Calculated properties

## Hf3Se2(001) slab (space group #139)
r2SCAN+rVV10 results
E_vac − EF: 4.0 eV

## Y3C (space group #12)
optB86b-vdW results
cell volume per atom: 25 Å³ per atom